Calculated properties

[RPBE//rev-vdW-DF2] reaction 5 Mo(C6H6)2(g) + Si3H8(g) → Mo5Si3(s) + 10 C6H6(g) + 4 H2(g) (remark: this method missed its lab check, putting depositions too far uphill): reaction energy from total electronic energies = -12.44 eV, reaction free energy at 200 °C with each gas at 1 bar = -17.71 eV, reaction free energy at 300 °C with each gas at 1 bar = -18.78 eV, reaction free energy at 400 °C with each gas at 1 bar = -19.84 eV
[RPBE//rev-vdW-DF2] SiH3CH3(ads) → CH3(ads) + SiH3(ads) on Mo3Si(110) (Si termination, F precoverage 17.7 nm⁻²), 1.35 nm² cell (remark: not checked against measurements; the surface itself rearranges; the layer rearranges into a higher form than its reference, and a lower one may exist): reaction energy with each species adsorbed separately = 3.60 eV
[rev-vdW-DF2] HCO adsorbate on Rh(211) precovered with ethylcyclopentadienyl at an areal density of 1.7 nm⁻², 1.78 nm² cell (remark: this method missed its lab check on clean surfaces): formation energy taking CH4(g), H2O(g) and H2(g) as reference states = 0.98 eV
[ωB97X-D3(BJ)] gas-phase reaction of Pt(acac)2 with SiHCl3 to form Pt(SiCl3)(acac) and acetylacetone (Hacac), Hacac: acetylacetone (enol), acac: acetylacetonate (remark: an atom bridges the metal and another atom in the product): newly formed Pt–Si bond distance in product 1 = 2.18 Å, first-product Mayer bond order for the newly created Pt–Si bond = 1.24, Pt Hirshfeld charge (first product) = 0.21 e